DFT results

## AlN (wurtzite), Ca content 25% and Ti content 25% of cation sites, 0 GPa, Al24Ca12Ti12N48 quasirandom supercell, single configuration, one polar domain
LDA results
remark: not checked against measurements
elastic constant C11: 248 GPa
elastic constant C12: 139 GPa
elastic constant C13: 122 GPa
elastic constant C33: 181 GPa
elastic constant C44: 76 GPa

## AlN (wurtzite), Ca content 16.7% and Zr content 16.7% of cation sites, (0001) film, +1% biaxial strain, one Al32Ca8Zr8N48 SQS, single-domain
GGA-PBEsol results
remark: not checked against measurements
elastic constant C11: 247 GPa
elastic constant C12: 124 GPa
elastic constant C13: 111 GPa
elastic constant C33: 183 GPa
elastic constant C44: 81 GPa

## wurtzite Al0.67Sc0.33N with Lu on 4.17% of the cation sites, stress-free, one quasi-random Al30Sc16Lu2N48 cell, single domain
r2SCAN+rVV10 results
remark: not checked against measurements
elastic constant C11: 302 GPa
elastic constant C12: 152 GPa
elastic constant C13: 135 GPa
elastic constant C33: 194 GPa
elastic constant C44: 103 GPa

## polar orthorhombic (Pca21) HfO2 with Gd on 12.5% of the cation sites and compensating vacancies on 3.12% of the O sites, (111) thin film under -2% epitaxial strain, equal biaxial, one Hf28Gd4O62 SQS supercell, single-domain, Cartesian 1 along the longest lattice vector of the polar cell, 3 along +P with fluorite as the zero of polarization
GGA-PBEsol results
remark: not checked against measurements
elastic constant C11: 373 GPa
elastic constant C22: 384 GPa
elastic constant C33: 384 GPa
elastic constant C23: 142 GPa
elastic constant C13: 138 GPa
elastic constant C12: 161 GPa

## wurtzite GaN with Mg on 25% of the cation sites and Si on 25% of the cation sites, stress-free, one quasi-random Ga24Mg12Si12N48 cell, single domain
LDA results
remark: not checked against measurements
elastic constant C11: 332 GPa
elastic constant C12: 131 GPa
elastic constant C13: 103 GPa
elastic constant C33: 347 GPa
elastic constant C44: 93 GPa

## wurtzite-structure AlN with 8.33% of its cation sites occupied by Gd, (0001) film, -2% biaxial strain, one Al44Gd4N48 SQS, single-domain
GGA-PBEsol results
remark: not checked against measurements
elastic constant C11: 356 GPa
elastic constant C12: 158 GPa
elastic constant C13: 119 GPa
elastic constant C33: 352 GPa
elastic constant C44: 87 GPa

## wurtzite GaN with In on 16.7% of the cation sites, (0001) film at 0% biaxial strain, one quasi-random Ga40In8N48 cell, single domain
GGA-PBEsol results
remark: not checked against measurements
elastic constant C11: 314 GPa
elastic constant C12: 124 GPa
elastic constant C13: 94 GPa
elastic constant C33: 344 GPa
elastic constant C44: 82 GPa

## wurtzite-structure ZnO with 25% of its cation sites occupied by Ca, (0001) film, 0% biaxial strain, one Zn36Ca12O48 SQS, single-domain
LDA results
remark: not checked against measurements
elastic constant C11: 182 GPa
elastic constant C12: 121 GPa
elastic constant C13: 109 GPa
elastic constant C33: 143 GPa
elastic constant C44: 35 GPa

## wurtzite-structure AlN with 33.3% of its cation sites occupied by Y, (0001) film, +1% biaxial strain, one Al32Y16N48 SQS, single-domain
r²SCAN results
remark: not checked against measurements
elastic constant C11: 249 GPa
elastic constant C12: 124 GPa
elastic constant C13: 115 GPa
elastic constant C33: 217 GPa
elastic constant C44: 83 GPa

## AlN (wurtzite), Zn content 16.7% and Si content 16.7% of cation sites, (0001) film, 0% biaxial strain, one Al32Zn8Si8N48 SQS, single-domain
r²SCAN results
remark: not checked against measurements
elastic constant C11: 384 GPa
elastic constant C12: 134 GPa
elastic constant C13: 104 GPa
elastic constant C33: 387 GPa
elastic constant C44: 111 GPa

## AlN (wurtzite), Zn content 4.17% and Ti content 4.17% of cation sites, 0 GPa, Al44Zn2Ti2N48 quasirandom supercell, single configuration, one polar domain
LDA results
remark: not checked against measurements
elastic constant C11: 380 GPa
elastic constant C12: 146 GPa
elastic constant C13: 118 GPa
elastic constant C33: 348 GPa
elastic constant C44: 109 GPa

## wurtzite-structure GaN with 16.7% of its cation sites occupied by Sc, 0 GPa, Ga40Sc8N48 quasirandom supercell, single configuration, one polar domain
GGA-PBEsol results
remark: not checked against measurements
elastic constant C11: 301 GPa
elastic constant C12: 133 GPa
elastic constant C13: 111 GPa
elastic constant C33: 294 GPa
elastic constant C44: 79 GPa

## wurtzite GaN with La on 25% of the cation sites, stress-free, one quasi-random Ga36La12N48 cell, single domain
LDA results
remark: not checked against measurements
elastic constant C11: 221 GPa
elastic constant C12: 114 GPa
elastic constant C13: 105 GPa
elastic constant C33: 245 GPa
elastic constant C44: 52 GPa

## polar orthorhombic (Pca21) HfO2 with Y on 18.8% of the cation sites and compensating vacancies on 4.69% of the O sites, stress-free, one Hf26Y6O61 SQS, monodomain, 1 = long axis, 3 = polarization direction with fluorite as the nonpolar reference
GGA-PBEsol results
remark: not checked against measurements; the polar phase is strongly distorted
elastic constant C11: 329 GPa
elastic constant C22: 389 GPa
elastic constant C33: 390 GPa
elastic constant C23: 131 GPa
elastic constant C13: 111 GPa
elastic constant C12: 119 GPa

## polar orthorhombic (Pca21) Hf0.5Zr0.5O2 with La on 12.5% of the cation sites and compensating vacancies on 3.12% of the O sites, (111) thin film under +2% epitaxial strain, equal biaxial, one Hf14Zr14La4O62 SQS supercell, single-domain, Cartesian 1 along the longest lattice vector of the polar cell, 3 along +P with fluorite as the zero of polarization
r2SCAN+rVV10 results
remark: not checked against measurements; the polar phase is strongly distorted
elastic constant C11: 253 GPa
elastic constant C22: 330 GPa
elastic constant C33: 342 GPa
elastic constant C23: 113 GPa
elastic constant C13: 92 GPa
elastic constant C12: 93 GPa

## GaN (wurtzite), Li content 4.17% and Si content 8.33% of cation sites, 0 GPa, Ga42Si4Li2N48 quasirandom supercell, single configuration, one polar domain
HSE results
remark: not checked against measurements
elastic constant C11: 357 GPa
elastic constant C12: 127 GPa
elastic constant C13: 94 GPa
elastic constant C33: 392 GPa
elastic constant C44: 100 GPa

## polar orthorhombic (Pca21) HfO2 with Pb on 6.25% of the cation sites and compensating vacancies on 3.12% of the O sites, stress-free, one Hf30Pb2O62 SQS, monodomain, 1 = long axis, 3 = polarization direction with fluorite as the nonpolar reference
HSE results
remark: not checked against measurements
elastic constant C11: 332 GPa
elastic constant C22: 360 GPa
elastic constant C33: 360 GPa
elastic constant C23: 113 GPa
elastic constant C13: 89 GPa
elastic constant C12: 116 GPa

## wurtzite AlN with Mg on 8.33% of the cation sites and Si on 8.33% of the cation sites, (0001) film at +1% biaxial strain, one quasi-random Al40Mg4Si4N48 cell, single domain
LDA results
remark: not checked against measurements
elastic constant C11: 362 GPa
elastic constant C12: 126 GPa
elastic constant C13: 110 GPa
elastic constant C33: 320 GPa
elastic constant C44: 115 GPa

## wurtzite-type GaN doped with beryllium on 8.33% of the cation sites and oxygen on 8.33% of the anion sites, 0 GPa, Ga44Be4N44O4 quasirandom supercell, single configuration, one polar domain
LDA results
remark: not checked against measurements
elastic constant C11: 346 GPa
elastic constant C12: 129 GPa
elastic constant C13: 98 GPa
elastic constant C33: 398 GPa
elastic constant C44: 93 GPa

## polar orthorhombic (Pca21) Hf0.5Zr0.5O2 with Sc on 12.5% of the cation sites and Nb on 12.5% of the cation sites, stress-free, one Hf12Zr12Sc4Nb4O64 SQS, monodomain, 1 = long axis, 3 = polarization direction with fluorite as the nonpolar reference
GGA-PBEsol results
remark: not checked against measurements
elastic constant C11: 347 GPa
elastic constant C22: 371 GPa
elastic constant C33: 363 GPa
elastic constant C23: 121 GPa
elastic constant C13: 100 GPa
elastic constant C12: 133 GPa

## Hf0.5Zr0.5O2 (polar orthorhombic, Pca2_1) co-doped with Al on 6.25% and Y on 6.25% of cation sites, with charge-compensating vacancies on 3.12% of the O sublattice, stress-free, one Hf14Zr14Al2Y2O62 SQS, monodomain, 1 = long axis, 3 = polarization direction with fluorite as the nonpolar reference
GGA-PBEsol results
remark: not checked against measurements
elastic constant C11: 316 GPa
elastic constant C22: 365 GPa
elastic constant C33: 349 GPa
elastic constant C23: 125 GPa
elastic constant C13: 108 GPa
elastic constant C12: 138 GPa

## wurtzite-type AlN doped with titanium on 8.33% of the cation sites and carbon on 8.33% of the anion sites, 0 GPa, Al44Ti4C4N44 quasirandom supercell, single configuration, one polar domain
GGA-PBEsol results
remark: not checked against measurements
elastic constant C11: 357 GPa
elastic constant C12: 141 GPa
elastic constant C13: 117 GPa
elastic constant C33: 302 GPa
elastic constant C44: 107 GPa

## wurtzite Al0.67Sc0.33N with B on 8.33% of the cation sites, (0001) film at +3% biaxial strain, one quasi-random Al28Sc16B4N48 cell, single domain
LDA results
remark: not checked against measurements
elastic constant C11: 282 GPa
elastic constant C12: 144 GPa
elastic constant C13: 136 GPa
elastic constant C33: 117 GPa
elastic constant C44: 122 GPa

## ZrO2 (polar orthorhombic, Pca2_1) co-doped with La on 6.25% and Al on 6.25% of cation sites, with charge-compensating vacancies on 3.12% of the O sublattice, stress-free, one Zr28La2Al2O62 SQS, monodomain, 1 = long axis, 3 = polarization direction with fluorite as the nonpolar reference
r2SCAN+rVV10 results
remark: not checked against measurements; the polar phase is strongly distorted
elastic constant C11: 293 GPa
elastic constant C22: 335 GPa
elastic constant C33: 365 GPa
elastic constant C23: 123 GPa
elastic constant C13: 108 GPa
elastic constant C12: 117 GPa

## wurtzite-structure Ga0.75Sc0.25N with 16.7% of its cation sites occupied by Al, 0 GPa, Ga28Sc12Al8N48 quasirandom supercell, single configuration, one polar domain
r²SCAN results
remark: not checked against measurements
elastic constant C11: 306 GPa
elastic constant C12: 140 GPa
elastic constant C13: 119 GPa
elastic constant C33: 266 GPa
elastic constant C44: 86 GPa

## wurtzite Al0.75Sc0.25N with substitutional Ca on 6.25% of cations, charge-compensated by N vacancies on 2.08% of the N sublattice, 0 GPa, Al33Sc12Ca3N47 quasirandom supercell, single configuration, one polar domain
r2SCAN+rVV10 results
remark: not checked against measurements
elastic constant C11: 276 GPa
elastic constant C12: 138 GPa
elastic constant C13: 113 GPa
elastic constant C33: 208 GPa
elastic constant C44: 97 GPa

## polar orthorhombic (Pca21) ZrO2 with Sm on 12.5% of the cation sites and compensating vacancies on 3.12% of the O sites, stress-free, one Zr28Sm4O62 SQS, monodomain, 1 = long axis, 3 = polarization direction with fluorite as the nonpolar reference
HSE results
remark: not checked against measurements; a more distorted form of the stress-free polar phase is lower
elastic constant C11: 311 GPa
elastic constant C22: 363 GPa
elastic constant C33: 378 GPa
elastic constant C23: 133 GPa
elastic constant C13: 105 GPa
elastic constant C12: 126 GPa

## wurtzite Al0.75Sc0.25N with P on 4.17% of the anion sites, stress-free, one quasi-random Al36Sc12P2N46 cell, single domain
HSE results
remark: not checked against measurements
elastic constant C11: 320 GPa
elastic constant C12: 145 GPa
elastic constant C13: 119 GPa
elastic constant C33: 261 GPa
elastic constant C44: 100 GPa

## AlN (wurtzite), Sr content 4.17% and Ge content 4.17% of cation sites, 0 GPa, Al44Sr2Ge2N48 quasirandom supercell, single configuration, one polar domain
GGA-PBEsol results
remark: not checked against measurements
elastic constant C11: 343 GPa
elastic constant C12: 130 GPa
elastic constant C13: 106 GPa
elastic constant C33: 330 GPa
elastic constant C44: 100 GPa

## polar orthorhombic (Pca21) HfO2 with Y on 6.25% of the cation sites and compensating vacancies on 1.56% of the O sites, (111) thin film under 0% epitaxial strain, equal biaxial, one Hf30Y2O63 SQS supercell, single-domain, Cartesian 1 along the longest lattice vector of the polar cell, 3 along +P with fluorite as the zero of polarization
LDA results
remark: not checked against measurements
elastic constant C11: 407 GPa
elastic constant C22: 400 GPa
elastic constant C33: 393 GPa
elastic constant C23: 137 GPa
elastic constant C13: 134 GPa
elastic constant C12: 167 GPa

## wurtzite AlN with In on 8.33% of the cation sites, with the dopants confined to every second basal plane, stress-free, Al44In4N48 cell, single domain
HSE results
remark: not checked against measurements
elastic constant C11: 385 GPa
elastic constant C12: 137 GPa
elastic constant C13: 108 GPa
elastic constant C33: 373 GPa
elastic constant C44: 113 GPa

## Pca2₁ ZrO2 with 12.5% Ce on the cation sites, (001) thin film under 0% epitaxial strain, equal biaxial, one Zr28Ce4O64 SQS supercell, single-domain, Cartesian 1 along the longest lattice vector of the polar cell, 3 along +P with fluorite as the zero of polarization
r2SCAN+rVV10 results
remark: not checked against measurements
elastic constant C11: 348 GPa
elastic constant C22: 376 GPa
elastic constant C33: 368 GPa
elastic constant C23: 132 GPa
elastic constant C13: 116 GPa
elastic constant C12: 142 GPa